First-principles data

Calculations on Hf₄BP₃ (Pm3̄m, no. 221) with r2SCAN yield a formation energy of -1.18 eV per atom. With PBEsol, we obtain for K₂LiBi (Cmcm, no. 63) a formation energy of -0.43 eV per atom. Calculations on TiIr₂Ni (I4̄m2, no. 119) with SevenNet-0 (machine-learned potential) yield a shear modulus (Hill average) of 49.99 GPa, a Young's modulus (Hill average) of 139.9 GPa, an elastic constant C11 of 275.1 GPa, an elastic constant C12 of 238.8 GPa, an elastic constant C13 of 201.9 GPa and an elastic constant C33 of 261.8 GPa. With r2SCAN, we obtain for americium oxychloride (AmOCl) (P4/nmm, no. 129) (+0.75% uniaxial strain along [110]) a magnetic moment of 2.00 μB per atom.